First-principles data

MgCsRbBr3Cl (space group Imm2) by LDA (VWN) (remark: doubtful: it includes the strain energy of another functional's geometry) → ΔE_mix vs. I4mm RbCsMgCl4 and I4mm RbCsMgBr4 -8.969 meV/atom
Pb4S2SeTe (space group R3m) by TASK (remark: doubtful) → electron band mass 0.19 m_0